Simulation summary

| compound | space group | case | theory | result |
|---|---|---|---|---|
| trigonal Nb1 Se4 Te2 V2 | P3m1 | on the lattice of NbMo2Se4Te2 | r²SCAN+D3(BJ) | average DOS within approximately ±0.2 eV of the Fermi level 0.353 states/eV per atom; spin polarization ratio near the Fermi energy 9.10 %; maximum site-projected spin moment 1.143 μB |
| monoclinic Nb1 S6 Sn2 | C2/m | - | SOGGA | average DOS within approximately ±0.2 eV of the Fermi level 0.218 states/eV per atom |